Simulation summary

ωB97M-V without VV10//ωB97X-D3(BJ) run on gaseous AlPhCl2, name: dichloro(phenyl)aluminium finished: permanent dipole moment = 2.50 D
r²SCAN+rVV10//rev-vdW-DF2 run on scission of surface-bound CHCHO into surface-bound HCO and CH on Mo(321) (remark: not checked against measurements) finished: reaction energy E_rxn, non-interacting separate adsorbates = -0.13 eV
transition-state theory on r²SCAN+rVV10 run on OH-terminated amorphous SiO2 (4.1 OH nm⁻²), tetrakis(dimethylamido)hafnium adsorbed on a full inhibitor layer of 1,3-diisopropylimidazol-2-ylidene (bound by IiPr + H* → C9H17N2*; 0.7 per nm²), A = 1.45 nm², P = 10 Pa (remark: not checked against measurements; one patch of a glass that a learned potential made; the slab has a lower form; with estimated vibrations) finished: log10 θ_mol,eq (fractional, non-reactive) at 250 °C = -4.8
ωB97M-V/SMD//B3LYP-D4 run on reaction of HCl with In(OH)2(H2O)–NH2 (model compound for InN) that cleaves the In–N linkage in aqueous solution, reactants plus 3 explicit H2O, preformed etchant complex conc. 1 M, incoming group attaches to the metal first (remark: this method missed its lab check; includes the metal's uptake of water; the metal may hold too few waters) finished: relative electronic energy of the pre-reactive complex (separated reactants set to zero) = -122.0 kJ/mol, electronic energy of the first transition state (In-Cl bond formation) relative to the separated reactants = -114.4 kJ/mol, electronic energy of the intermediate (bond intact, new non-water ligand on the metal) relative to separated reactants = -141.6 kJ/mol, electronic energy of TS2 (In-N bond cleavage) relative to the separated reactants = -88.6 kJ/mol, ΔEel(separated reactants → product complex) = -119.1 kJ/mol
PBE0-D3(BJ)//ωB97X-D3(BJ) run on gas-phase dissociative electron attachment e⁻ + Mo(CO)4(CNMe) → Mo(CO)3(CNMe)⁻ + CO, CNMe: methyl isocyanide (remark: not checked against measurements) finished: 0 K thermochemical threshold energy = 0.43 eV
RPBE ΔSCF on r²SCAN+rVV10 geometries run on clean W(110), C atom (in C4H9S; bonded to 2 H and 2 C; one of 2 alike) of reacted BuSH (split into C4H9S (on W) and H (on W)), adsorbate coverage of 0.88 per nm² (remark: not checked against measurements; other products may be lower) finished: core-level C 1s binding-energy shift (relative to C bonded to 2 H and 2 C in gaseous BuSH, 1.52 and 1.53 Å from its heavy neighbours, after adding the adsorbate-free surface's work function) = -1.15 eV
HSE06 run on 3C-SiC [F-43m], nickel replacing silicon (remark: less sure for a partly filled d or f shell; a charge may not be stable; this method missed its lab check) finished: E(+2/+1) - E_VBM = 0.11 eV, E_CBM - E(+2/+1) = 2.11 eV
HSE06 on r²SCAN+rVV10 geometries run on wurtzite AlN alloyed with B at 8.33% of the cation sites, film orientation (0001), 0% biaxial strain, single quasi-random Al44B4N48 supercell, lowest unconstrained path located for switching 48 formula units finished: theoretical E_gap (at the transition state) = 5.3 eV
r²SCAN run on amorphous InGaZnO4 (cooled at 3 K/ps), O atom (bonded to 1 In and 2 Ga; to 2 In and 2 Ga without the defect; 3.35 Å from the defect) at an O vacancy (charge +2; the missing O was bonded to 3 Ga; nearest metals Ga at 1.7 Å, Ga at 2.1 Å, Ga at 2.7 Å, Ga at 2.7 Å and In at 3.3 Å) (remark: not checked against measurements; a learned potential made the glass; includes a lasting rearrangement of the glass; without the cell's charged background, about 0.2 eV higher per unit of positive charge; with the core hole its sign may differ) finished: initial-state ΔBE(O 1s) vs. the O mean in the defect-free film = 0.71 eV, initial-state contribution to the O 1s binding energy shift, referenced to the same atom with no defect present = -0.01 eV
LDA run on ZrO2 in the polar orthorhombic Pca2_1 structure with Ga replacing 3.12% and Sc replacing 3.12% of the cations, charge-balanced by vacancies on 1.56% of the O sites, cell and ions relaxed to zero stress, single Zr30GaScO63 SQS cell (remark: not checked against measurements) finished: cell length a = 5.197 Å, lattice constant b = 5.010 Å, c-axis lattice constant = 5.033 Å
HSE06 on r²SCAN geometries run on amorphous multicomponent oxide with In, Ga and Zn cations in a mole ratio of 1:2:1, O atom (bonded to 1 In, 1 Ga and 1 Zn; 3.58 Å from the defect) at interstitial H (charge -1; as a hydroxyl; nearest metals Ga at 2.3 Å, In at 2.5 Å, Ga at 2.6 Å, In at 2.8 Å and Ga at 2.9 Å) (remark: such values missed their lab check; a learned potential made the glass; it may ionize in a larger cell; metals trap two of the electrons, and in HSE06 such forms are almost never as stable as charge +1; includes a lasting rearrangement of the glass) finished: ¹⁷O quadrupole coupling C_Q (eQV_zz/h) = 4.75 MHz
LAK + Boltzmann transport with a constant relaxation time run on tetragonal Pt3Al [P4/mbm], r2SCAN-optimized geometry (remark: the same calculation in r2SCAN missed its lab check on Hall coefficients for a constant mean free path; the mean Hall coefficient's sign depends on the scattering that is assumed) finished: weak-field ordinary Hall coefficient at 295 K with the magnetic field along the a axis = 1.23 ×10⁻¹⁰ m³/C, ordinary weak-field Hall coefficient at 295 K with the field along the c axis (negative for electron-like carriers) = 3.18 ×10⁻¹⁰ m³/C, ordinary ⟨RH⟩ (295 K, B → 0, orientation average) = 1.88 ×10⁻¹⁰ m³/C